Simulation summary

Q: What does LDA give for Ce:HfO₂ (monoclinic P21/c, 12.5% cation substitution, dopants clustered on adjacent sites) (stress-free, Hf28Ce4O64 cell) (remark: not checked against measurements)?
A: The average high-frequency dielectric constant ε∞ is 5.30.

Q: What does rev-vdW-DF2 give for solid C8H18Cl4Si2 (SMILES CC(C)(C)[Si](Cl)(Cl)[Si](Cl)(Cl)C(C)(C)C) (molecular crystal, space group P-1, 1 formula unit per primitive cell) (remark: this method missed its lab check on differences between like compounds)?
A: The zero-point contribution to ΔH_sub is -1.9 kJ/mol.

Q: What does rev-vdW-DF2 give for the reaction Al(iPr-amd)(C2H5)2* → Al(iPr-amd)(C2H5)* + C2H5* on Al-terminated θ-CuAl2(001) (iPr-amd: N,N'-diisopropylacetamidinate) (remark: this method missed its lab check)?
A: The intrinsic activation energy of the surface step, from the adsorbed reactant is 0.71 eV and the apparent activation energy relative to the gas-phase reactant is -0.29 eV.

Task: estimate the r2SCAN result for the 12 O atoms (those within 4 Å of the defect) at an O vacancy (charge +2; the missing O was bonded to 2 In, 1 Ga and 1 Zn; nearest metals Ga at 2.2 Å, Zn at 2.4 Å, In at 2.4 Å, In at 3.0 Å and Zn at 3.4 Å) in a-InGaZnO₄ (remark: not checked against measurements; a learned potential made the glass; without the cell's charged background, about 0.2 eV higher per unit of positive charge).
Answer: average initial-state O 1s BE shift vs. the same atoms in the defect-free cell 0.16 eV